At the PBE level, an isolated sheet of ScFeCl6 shows a largest spin moment on one atom of 3.842 μB.